Formula	Space group	Functional	Magnetisation μ0M in r2SCAN [T]
tetragonal LaMnTl	#129	r2SCAN	0.00
hexagonal ScCo$_2$	#194	r2SCAN	0.69
CrOCl	Pmmn	r2SCAN	0.74
cubic dirubidium hexafluoromanganate	-	r2SCAN	0.23
CsCl-type HfCo	-	r2SCAN	0.35
Bi2MnTe3I2	R-3m	r2SCAN	0.21
tetragonal Sr$_2$FeOsO$_6$	#83	r2SCAN	0.00
MnP-type iron(III) phosphide	#62	r2SCAN	0.00
FeBr3	R-3	r2SCAN	0.00
cubic KOsCl$_6$	#216	r2SCAN	0.00
rhombohedral LiCa$_3$OsO$_6$	#167	r2SCAN	0.00
monoclinic FeOsCl$_8$	#13	r2SCAN	0.00